When a (001)-oriented orthorhombic SnGe2 surface (Cmcm, No. 63) (6.9 Å film, hydrogen-capped) is calculated with r2SCAN+SOC, the electronic DOS in a window of about ±0.2 eV centered on the Fermi energy is 0.033 states/eV per atom.
When stannite Zn2CuGaSe4 is calculated with GGA-PBEsol, the bulk modulus is 69 GPa.